α-cristobalite SiO2(101) terminated by 4.9 non-geminal single silanol groups per nm², reaction O-MoCl4* + HCOOH → O-MoCl3(O2CH)* + HCl (co-reactant's ligand exchange; following O-H* + MoCl5 → O-MoCl4* + HCl; the grafted Mo is bonded to one O of the surface), 1.63 nm² cell by HSE06-D3(BJ)//r2SCAN+rVV10 with a CCSD(T) cluster correction (remark: r2SCAN+rVV10 missed its lab check on barriers; a lower path may exist) => surface reaction barrier from the adsorbed reactant, E_act 0.88 eV, transition-state energy relative to the separated reactants 0.00 eV, reverse barrier from the adsorbed products 0.17 eV
B4 zinc(II) oxide, cobalt substitutional on zinc (Co_Zn), charge +1, spin 2, about Cs symmetry, nucleus: O with 4 Zn at 1.95 to 1.98 Å, 4.96 Å from the atom with the most spin, mean of 6 alike by DD-PBE0 on HSE06 geometries => isotropic hyperfine interaction with the oxygen-17 nucleus -0.32 MHz, uniaxial hyperfine constant b of the oxygen-17 nucleus (A∥ = a + 2b) -0.22 MHz, CQ(¹⁷O) -0.34 MHz, spin-up minus spin-down electron count in the atom's Voronoi cell 0.003 electrons